With r²SCAN, we obtain for interstitial Li atom at an edge-type threading dislocation (a-type) in Ga1 N1 in P63mc (Burgers vector 1/3⟨11-20⟩, line along [0001], glide plane (1-100), core structure: 5/7 ring, one defect per 10.4 Å of line) (remark: this method missed its lab check in Si) a segregation energy to the dislocation for charge state +1, sign chosen so that positive means attraction of 1.87 eV.